{"compound": "MgIr2O6", "space_group": "P42/mnm", "system": "(001) surface, 4.6 Å film", "method": "HSE", "D(E) averaged from about 0.2 eV below to about 0.2 eV above E_F [states/eV per atom]": 0.650}
{"compound": "MoPt2Si2Ge", "system": "(010) film, about 9 Å thick (on the ordered crystal's own axes), with Sn for the outermost Si", "method": "HSE12s", "E_vac − E_F [eV]": 4.45}
{"compound": "In4GaAl3N8", "space_group": "Pm", "system": "Sc substituting for In (site 2 of 4), 1 in 8", "method": "DFT-LDA", "remark": "doubtful: it includes the strain energy of another functional's geometry", "substitution energy E_sub [eV]": -3.59}
{"compound": "Mn3V9Si4", "space_group": "Pm-3m", "method": "GGA-PBEsol", "E_f [eV atom⁻¹]": -0.31}
{"compound": "Y2Au2Bi", "space_group": "P4/mbm", "method": "GGA-PBEsol", "cell volume per atom [Å³ per atom]": 23.8}
{"compound": "Ca2NiSn2", "space_group": "#12", "system": "neutral nickel vacancy (V_Ni), 30 atoms/cell", "method": "HSE", "D(E) averaged from about 0.4 eV below to about 0.4 eV above E_F [states/eV per atom]": 0.403}
{"compound": "MgRuGa2", "space_group": "#14", "method": "r²SCAN", "cell volume per atom [Å³ per atom]": 16.4}
{"compound": "Mn7CrCo", "space_group": "#42", "method": "PBEsol+DMFT", "largest long-lived d-shell local moment in the paramagnetic state [μB]": 0.652, "instantaneous d-shell moment (maximum over sites) [μB]": 2.129, "quasiparticle mass enhancement": 1.700}